- GaAl3PAs3 (Pmm2): SevenNet-l3i5+D3(BJ) (machine-learned potential) V/N 22.1 Å^3/atom